Calculated properties

Formula; System; Method; Remark; Net Rh growth per cycle (100 °C) [atoms/nm²]; Net Rh growth per cycle (200 °C) [atoms/nm²]; Net Rh growth per cycle (300 °C) [atoms/nm²]
Rh(acac)(CO)2/HCOOH thermal ALD process for Rh on Rh(100); doses: 10 Pa for 2 s then 100 Pa for 10 s, with 5 s purges, acac: acetylacetonate; a mean-field microkinetic model on r2SCAN+rVV10//rev-vdW-DF2 (worse than guessing on published processes); "this model missed its lab check; the model has no sink for the precursor's carbon, so any that stays limits growth; saturation is unsure, as dense layers rebuild the surface; no growth of Rh, with solid C favoured; that may be false, as this functional puts deposition too far uphill"; 0.00; 0.00; 0.11